Calculated properties

Q: What does DFT (PBEsol) give for L12 PdCu3 (Pm-3m) (remark: doubtful)?
A: The mean Fermi velocity is 6.178 10⁵ m/s.

Task: estimate the DFT-LDA result for D022 VAl3 (-2.4% strain applied along the [110] axis).
Answer: mean Fermi velocity 2.151 10⁵ m/s

Task: estimate the DFT (PBEsol) result for CuCd (P4/mmm) (on the lattice of PdCd) (remark: doubtful).
Answer: mean Fermi velocity 13.75 10⁵ m/s

Task: estimate the DFT (PBEsol) result for AgMo3 (P4/mmm).
Answer: mean Fermi velocity 3.462 10⁵ m/s, shear modulus (Hill average) 66.67 GPa, Young's modulus (Hill average) 180.8 GPa, elastic constant C11 258.2 GPa, elastic constant C12 188.9 GPa and elastic constant C13 186.3 GPa